DFT results

Crystal; Case; Theory; Minimum O(molecule)–Zr(surface) distance [Å]; Minimum H(molecule)–O(surface) distance [Å]; Percentage elongation of the most stretched O-H bond of the adsorbate [%]; net Bader charge on the adsorbed molecule [e]
hydroxylated m-ZrO2(-111) with 4.5 bridging OH/nm²; "H2O adsorbed on a full inhibitor layer of bis(dimethylamino)dimethylsilane (bound by SiMe2(NMe2)2 + H* → SiC4H12N* + C2H7N; 2.3 per nm²), surface cell area 1.33 nm²"; r2SCAN+rVV10; 2.40; 1.69; 4; -0.01